crystal & case & functional & remark & ¹⁷O quadrupolar coupling constant C_Q [MHz] \\
\hline
a-InGaZnO (In:Ga:Zn = 1:1:4) & O atom (bonded to 2 In and 2 Zn; 2.97 Å from the defect) at an O vacancy holding two H (charge +2; as one H on metal and a hydroxyl; the missing O was bonded to 1 In, 1 Ga and 2 Zn; nearest metals Ga at 1.9 Å, Zn at 2.0 Å, In at 2.6 Å, Ga at 3.3 Å and Zn at 3.5 Å) & HSE06 on r²SCAN geometries & such values missed their lab check; a learned potential made the glass; the structure isn't a minimum in HSE06 & 2.04 \\